Formula & Space group & Functional & Remark & Result \\
\hline
C₆CaFe₃La₂ & #38 & DFT (r2SCAN) & - & largest atomic magnetic moment 2.04 μ_B; net magnetization 0.00 T; unsigned degree of spin polarisation at E_F 0.00 %; FM stabilisation energy against the most favourable competing order -42 meV per magnetic atom \\
CuV & #123 & DFT (r2SCAN) & - & largest atomic magnetic moment 2.08 μ_B; net magnetization 0.00 T; unsigned degree of spin polarisation at E_F 0.00 %; FM stabilisation energy against the most favourable competing order -178 meV per magnetic atom \\
BiCaFeO₄ & #29 & r²SCAN+U & - & largest atomic magnetic moment 3.75 μ_B; net magnetization 0.00 T; FM stabilisation energy against the most favourable competing order -179 meV per magnetic atom \\
Cu₂O₅V & #62 & DFT (r2SCAN) & - & largest atomic magnetic moment 0.68 μ_B; net magnetization 0.12 T; FM stabilisation energy against the most favourable competing order 3.9 meV per magnetic atom \\
Zn3MnVN4 & P1 & DFT (r2SCAN) & - & largest atomic magnetic moment 3.14 μ_B; net magnetization 0.00 T; unsigned degree of spin polarisation at E_F 0.00 %; FM stabilisation energy against the most favourable competing order -19 meV per magnetic atom \\
FKMnMoO₄ & #15 & DFT (r2SCAN) & - & largest atomic magnetic moment 4.13 μ_B; net magnetization 0.00 T; FM stabilisation energy against the most favourable competing order -33 meV per magnetic atom \\
NiScSe & #139 & r²SCAN+rVV10 & - & largest atomic magnetic moment 0.69 μ_B; net magnetization 0.00 T; FM stabilisation energy against the most favourable competing order -67 meV per magnetic atom \\
CFeTb & #131 & DFT (r2SCAN) & 4f moments left out & largest atomic magnetic moment 2.02 μ_B; net magnetization 0.00 T; unsigned degree of spin polarisation at E_F 0.00 %; FM stabilisation energy against the most favourable competing order -189.4 meV per magnetic atom \\